Computed values

We ran PET-OMat-S (machine-learned potential) on the alpha-germanium(1 1 1) surface (13.3 Å film, hydrogen-capped) and found that its E_surf with the bulk solid and H2 molecules as reference states is 0.227 J m⁻².

When the diamond cubic silicon(1 1 1) surface (space group Fd-3m, No. 227) (9.4 Å film, hydrogen-capped) is calculated with PET-OMat-S (machine-learned potential), the E_surf with the bulk solid and H2 molecules as reference states is 0.065 J m⁻².